Computed values

Compound  Symmetry  Method  Result
CrLi₂O₂  Immm  r²SCAN+U  formation energy -2.04 eV per atom
kotoite-type Mn₃B₂O₆  -  r²SCAN+U  distance to the next valence band of its spin 0.01 eV